{"compound": "amorphous SiO2 with 4.1 OH per 100 Å² of surface", "system": "bis(ethylcyclopentadienyl)ruthenium adsorbed on a full inhibitor layer of butanoic acid (bound by nPrCOOH + OH* → C4H7O2* + H2O; 3.4 per nm²), less one molecule per cell,, A = 1.45 nm² per cell", "method": "ωB97M-V//r2SCAN+rVV10", "remark": "not checked against measurements; one patch of a glass that a learned potential made; the slab has a lower form", "energy change on adsorption of the intact molecule (negative if bound) [eV]": -0.91}
{"compound": "SiH3(NEt2) adsorbed on bare Mo(110)", "system": "molecular adsorption, coverage 0.89 nm⁻²", "method": "vdW-DF2", "remark": "the same calculation in r2SCAN+rVV10 missed its lab check; at best metastable, as a reacted form is lower in r2SCAN+rVV10", "adsorption energy, defined as E(adsorbate/surface) − E(surface) − E(free adsorbate) [eV]": -1.74}
{"compound": "antiparallel bilayer of Bi2Se3 on InSe in AbbA BaCbA stacking", "system": "site order bottom to top, uppercase = anion, coherently strained layers", "method": "DFT-LDA", "remark": "not checked against measurements", "spacing of the atomic planes bounding the van der Waals gap [Å]": 2.834, "potential step ΔV (upper minus lower vacuum) [mV]": 5.2, "ω_shear (rigid layers) [cm⁻¹]": 10.7, "rigid-layer LBM frequency [cm⁻¹]": 24.2}
{"compound": "Fe_3/graphene", "system": "best structure from the search, no reaction with the substrate", "method": "rev-vdW-DF2", "remark": "the same calculation in r2SCAN+rVV10 missed its lab check", "cluster binding energy per atom vs. separated adatoms on the surface (positive = bound) [eV]": 1.37, "energy to remove one atom from the cluster as an isolated adatom [eV]": 2.38, "formation energy per atom relative to the bulk metal [eV]": 2.80, "binding energy per atom relative to free atoms (positive = bound) [eV]": 2.23}
{"compound": "gas-phase reaction Ni(tmeda)Cl2 → Ni(CH3N(CH2)CH2CH2N(CH3)CH3)Cl + HCl", "system": "tmeda: tetramethylethylenediamine", "method": "ωB97M(2)//PBE0-D3(BJ)", "remark": "the same calculation in ωB97M-V missed its lab check on main-group barriers; the saddle lies below the separated products; a bond opens before this saddle, over an unknown barrier", "activation enthalpy at 298 K (one step) [kJ mol⁻¹]": 206.5}
{"compound": "zincblende GeSi", "space_group": "#216", "system": "Fe_Ge center", "method": "r2SCAN with HSE06 band edges", "remark": "a further charge may be stable; a charge may not be stable; this method missed its lab check", "lowest value of q among the stable charge states [e]": -2}
{"compound": "a single Ir adatom on bare WC(0001), ending in W", "method": "rev-vdW-DF2", "remark": "the same calculation in r2SCAN+rVV10 missed its lab check on barriers", "E_a for hopping along the fast-diffusion direction [eV]": 0.817}
{"compound": "germanium", "system": "Os_Ge center, at the measured lattice, charge 0, atom: Ge with 1 Os at 2.38 Å and 3 Ge at 2.47 Å, 2.4 Å from the defect", "method": "HSE06 ΔSCF on r2SCAN geometries", "remark": "such values missed their lab check; one k-point can split like atoms by about 0.3 eV", "Ge 2p core-level shift relative to the perfect crystal [eV]": -0.28}
{"compound": "anatase polymorph of TiO2 with 1 O-site vacancy and substitution of 2 Ti by Ga per 16 formula units", "system": "lowest-energy configuration found, relaxed to zero stress, space group P2/m, parent anatase axes with a ≤ b", "method": "r2SCAN+rVV10", "remark": "not checked against measurements; its symmetry isn't settled", "lattice parameter a [Å]": 3.734, "cell parameter along the b axis [Å]": 3.809, "cell parameter along the c axis [Å]": 9.708, "volume per formula unit [Å³]": 34.52, "maximum angular distortion of the unit cell from 90° [deg]": 0.5}
{"compound": "ruthenium aluminide", "space_group": "#221", "system": "free-standing 1.05 nm thick (110) film, 5-atomic-layer-thick film", "method": "RPBE on rescaled r2SCAN geometries", "remark": "not checked against measurements", "energy ΔE above the bulk crystalline phase (T = 0 K) [eV/atom]": 0.334, "excess energy per unit nominal surface area at 0 K [J m⁻²]": 2.08}
{"compound": "reaction Sc(CH3C(O)CHC(CH2)O)(acac)* → Sc(acac)* + CH3C(O)CHC(CH2)O* on Al/Sc-terminated Al3Sc(111)", "system": "acac: acetylacetonate", "method": "RPBE//rev-vdW-DF2", "remark": "this method puts whole depositions too far uphill", "reaction energy E_rxn, non-interacting separate adsorbates [eV]": 0.25}
{"compound": "the reaction CH3NCH* → CH3N* + CH* on Mo/Si-terminated tetragonal MoSi2(110)", "method": "optB88-vdW//rev-vdW-DF2", "remark": "the same calculation in rev-vdW-DF2 missed its lab check", "forward barrier E_a,fwd, referenced to the adsorbed reactant [eV]": 1.22}
{"compound": "amorphous InGaZnO4 of low density (5.53 g/cm³)", "system": "Zn atom (bonded to 4 O at 1.89 to 2.03 Å), defect-free, quenched sample 1", "method": "r2SCAN with semicore states", "remark": "such values missed their lab check; a learned potential made the glass", "⁶⁷Zn quadrupole coupling constant (C_Q) [MHz]": 21.6}
{"compound": "one Pt atom on a perfect, vacancy-free 1T-HfS2 ML sheet (freestanding)", "system": "as-landed position, N_sheet = 48 with PBC", "method": "r2SCAN+rVV10", "top filled electronic level, measured from the vacuum level on the side where the atom sits [eV]": -6.24, "absolute LUMO level on the vacuum scale, atom side [eV]": -4.99}
{"compound": "ClF3 on a Si(100)-(2×1) slab whose dimer atoms each carry one Cl", "system": "molecular adsorption, coverage 0.85 nm⁻²", "method": "r2SCAN+rVV10", "remark": "at best metastable, as a reacted form is lower in r2SCAN+rVV10", "deformation energy of the substrate [eV]": 0.00, "adsorbate distortion energy [eV]": 0.00, "ΔE_int of the deformed adsorbate and slab [eV]": -0.24, "non-local dispersion part of the adsorption energy [eV]": -0.14, "ΔZPE of adsorption [eV]": 0.01, "ω_max of the adsorbate (harmonic) [cm⁻¹]": 738}
{"compound": "a-C:H with a hydrogen content of 36 at.% (simulation cell C96H54)", "system": "one HF molecule, at one cell's bottleneck, in a ring of 27 C atoms, centred 1.53 Å from the nearest atom of the undisturbed glass, closest contact H to H 1.69 Å, at the transition state", "method": "r2SCAN+rVV10", "remark": "the glass is a bond-switching model", "highest harmonic normal-mode frequency of the gas species with the glass network fixed [cm⁻¹]": 3510, "2nd highest harmonic normal-mode frequency of the gas species with the glass network fixed [cm⁻¹]": 570, "3rd highest harmonic frequency of the guest (host atoms fixed) [cm⁻¹]": 450, "4th highest harmonic frequency of the guest (host atoms fixed) [cm⁻¹]": 310, "5th highest harmonic frequency of the guest (host atoms fixed) [cm⁻¹]": 190}
{"compound": "La-doped ZnO (P63mc, 2.78% of Zn sites substituted, 1.2×10²¹ cm⁻³)", "system": "neutral dopants on a regular lattice, r2SCAN cell of the dopant-free crystal, SOC off", "method": "r2SCAN meta-GGA", "remark": "not checked against measurements", "E_F − E_C (rigid-band approximation, undoped host at the same electron concentration) [eV]": 1.216, "rigid-band density of states at the Fermi level of the undoped host at the same electron concentration [per eV per cm³]": 2e+21}
{"compound": "gas-phase abstraction Mo((CH3)3CN)2(N(CH3)2)2 + H → Mo(CH3C(CH2)(CH3)N)((CH3)3CN)(N(CH3)2)2 + H2", "method": "ωB97X-D3(BJ)", "remark": "a species has a lower, rearranged form", "net atomic charge of Mo in the first product by Hirshfeld partitioning [e]": 0.76}
{"compound": "the reaction Ir(CH2CHCH2)(CO)3* + O* → Ir(CH2CHCH2)(CO)2* + CO2* on Ir(111)", "method": "harmonic transition-state theory on rev-vdW-DF2", "remark": "this method missed its lab check on barriers; a lower path, on which other bonds change too, may exist; only an estimate, as no saddle converged; further bonds break past the saddle", "log10 of the reverse rate constant in s⁻¹ at 300 °C, per site at unit coverages": 0.9}
{"compound": "Ti-N cleavage by F⁻(aq) in Ti(OH)3-NHTi(OH)3 (oxidized Ti nitride surface, cluster model)", "system": "3 added explicit waters, c(etchant) = 1 mol/L, via initial addition of the new group to the metal", "method": "ωB97M-V/SMD//B3LYP-D4", "remark": "this method missed its lab check; the change with temperature is unreliable; the metal has fewer neighbors than in many solids, so may react far more easily than its film; the metal may hold too few waters; ωB97M-V's barriers on metals are below measured ones; forms with a further bridge, which can be much lower, were left out", "Gibbs free energy barrier at 80 °C (largest rise from the reactants or any preceding minimum) [kJ mol⁻¹]": 20.1, "log₁₀(k_TST/s⁻¹) per bond (80 °C, [etchant] = 1 M)": 9.9}
{"compound": "the aqueous reaction H2O + SiF(OH)2(SiH3) → SiF(OH)3 + SiH4", "system": "undissociated molecules at 1 mol/L in pure water, no explicit solvent", "method": "PBE0-D3(BJ)/SMD//B3LYP-D4", "remark": "checked against only a few measurements", "Δ_rG(25 °C) [kJ mol⁻¹]": -109.2}
{"compound": "amorphous In-Ga mixed oxide with a molar In-to-Ga ratio of 1:1", "system": "O atom (bonded to 2 Ga at 1.80 to 1.83 Å), quenched sample no. 4, free of defects", "method": "r2SCAN with semicore states", "remark": "such values missed their lab check; a learned potential made the glass", "C_Q(¹⁷O) [MHz]": -5.55}
{"compound": "isolated neutral Co–Ag atom pair", "system": "lowest electronic state found, relative to the separated-atom limit", "method": "scalar-relativistic MP2", "remark": "not checked against measurements", "E_int at R = 1.5 Å [eV]": 13.70, "E_int at R = 1.6 Å [eV]": 8.200, "E_int at R = 1.8 Å [eV]": 1.987, "E_int at R = 2 Å [eV]": -0.575, "E_int at R = 2.2 Å [eV]": -1.513}
{"compound": "the gas-phase reaction W(NtBu)2(OtBu)2 → W(NtBu)2(OH)(OtBu) + Me2C=CH2", "method": "transition-state theory on ωB97M(2)//ωB97M-V", "remark": "not checked against measurements", "lg(k∞/s⁻¹) at T = 200 °C": -10.9, "lg(k∞/s⁻¹) at T = 300 °C": -6.5, "lg(k∞/s⁻¹) at T = 400 °C": -3.4}
{"compound": "gas-phase reaction SbH2Cl → SbH + HCl", "method": "transition-state theory on ωB97M(2)//ωB97M-V", "remark": "not checked against measurements; the program warned about an electronic state; the products need a change of spin", "lg(k∞/s⁻¹) at T = 200 °C": -9.3, "lg(k∞/s⁻¹) at T = 300 °C": -5.2, "lg(k∞/s⁻¹) at T = 400 °C": -2.4}
{"compound": "SiH2I2 + SiH3 → SiH2I + SiH3I (abstraction, gas phase)", "method": "transition-state theory with Eckart tunneling on CCSD(T)//ωB97X-D3(BJ)", "remark": "this method's rates of abstraction were about tenfold off measurements; its basis overbinds saddles with such heavy atoms, so the barrier is probably too low", "log10 k_HPL at 100 °C (k in cm³/molecule/s)": -18.4, "log10 k_HPL at 200 °C (k in cm³/molecule/s)": -17.4, "log10 k_HPL at 300 °C (k in cm³/molecule/s)": -16.7, "log10 k_HPL at 400 °C (k in cm³/molecule/s)": -16.2}
{"compound": "clean (111) surface of platinum", "system": "reaction MoO2Cl2 → MoO2Cl* + Cl* at a full inhibitor layer of acetylacetone (enol) (bound by Hacac → C5H7O2* + ½ H2; 2.4 per nm²), less one molecule per cell,, A = 1.67 nm² per cell", "method": "r2SCAN+rVV10", "transition-state Mo–Cl distance (reacting atoms) [Å]": 3.00, "transition-state Mo–Pt distance (reacting atoms) [Å]": 2.47, "transition-state Cl–Pt distance (reacting atoms) [Å]": 2.32}
{"compound": "amorphous In-Ga-Zn-O (In:Ga:Zn = 10:1:1)", "system": "In atom (bonded to 6 O; to 5 O without the defect; 2.58 Å from the defect) at interstitial H (charge +1; as a hydroxyl; nearest metals In at 2.5 Å, In at 2.6 Å, In at 2.6 Å, In at 2.9 Å and In at 3.1 Å)", "method": "LAK on r2SCAN geometries", "remark": "such values missed their lab check, which had only other elements; a learned potential made the glass", "¹¹⁵In quadrupolar coupling constant C_Q [MHz]": 172}
{"compound": "amorphous In-Ga-Zn-O (In:Ga:Zn = 1:2:1)", "system": "O atom (bonded to 2 In and 2 Zn at 1.97 to 2.21 Å), quenched sample no. 4, free of defects", "method": "HSE06 on r2SCAN geometries", "remark": "such values missed their lab check; a learned potential made the glass", "C_Q(¹⁷O) [MHz]": 2.97}
{"compound": "bilayer of MoSSe (Se-Mo-S from the bottom) on MoSSe (S-Mo-Se from the bottom) in AbA BaB stacking", "system": "stacking sequence read from the bottom up, capital letters denote anions", "method": "r2SCAN+rVV10", "remark": "not checked against measurements", "spacing of the atomic planes bounding the van der Waals gap [Å]": 3.287, "ω_shear (rigid layers) [cm⁻¹]": 19.0, "rigid-layer LBM frequency [cm⁻¹]": 32.4}
{"compound": "amorphous Al2O3 with 7.2 OH per 100 Å² of surface", "system": "reaction O-H* + SiMe2(tBu)(NMe2) → O-SiMe2(tBu)* + HNMe2 (SiMe2(tBu)(NMe2) = (tert-butyl)(dimethylamino)dimethylsilane), A = 1.11 nm² per cell", "method": "r2SCAN+rVV10", "remark": "this method missed its lab check on barriers; one patch of a glass that a learned potential made; the saddle may be that of another motion; the slab has a lower form", "activation energy from the adsorbed state [eV]": 1.21, "apparent barrier (transition state vs. separated reactants) [eV]": 0.13}
{"compound": "ReS2⁻ formation by electron attachment to gas-phase ReS3 with loss of a neutral sulfur atom", "method": "ωB97M-V//ωB97X-D3(BJ)", "remark": "not checked against measurements; unsure, as CCSD(T) disagrees", "minimum energy thermochemically required for the reaction at 0 K [eV]": 1.97}